formula; symmetry; system; method; energy per atom referenced to the Amm2-ordered phase with 53% unlike pairs [meV/atom]
monoclinic LaAcBa2O4I2; Pm; ordered Amm2 structure with 76% unlike-atom pairs; r²SCAN; -9.962